Calculated properties

Compound  Symmetry  System  Method  Remark  Result
MnCo3  #194  (0001) plane strained biaxially by -1%  PBEsol  -  calculated bandgap energy 0.0 eV
KBe2BO3Br2  R32  -  r2SCAN  -  direction-averaged hole mass m_h (harmonic mean) 1.567 m₀
FeIr4Mg3  P4/mmm  -  PBEsol  -  cell volume per atom 14 Å³/atom
C8H4N2  #14  under an applied pressure of 2 GPa  HSE06+D3  -  calculated E_g (direct) 3.991 eV
ZnCrO2  #65  -  PBEsol  -  volumetric mass density 5.947 g/cm³; nearest-neighbor distance averaged over all atoms 2.027 Å; lattice parameter a 5.629 Å; b-axis lattice constant 10.16 Å; unit-cell edge length c 2.917 Å; average distance from the Cr site to its 6 nearest neighbors 2.198 Å
In2AlGa3Se6  #1  P1 configuration  MACE-MPA-0 (machine-learned potential)  doubtful: it includes the strain energy of another functional's geometry  formation energy per atom -0.5 eV per atom
Ga2AlB2P5  #160  R3m-ordered, unlike-pair fraction 36%  PET-OMAD-S (machine-learned potential)  -  configurational energy relative to the ordered R3m structure containing 14% unlike pairs 4.401 meV/atom
C3HClTe3  P21/c  -  evGW0@r2SCAN  -  calculated bandgap energy 2.0 eV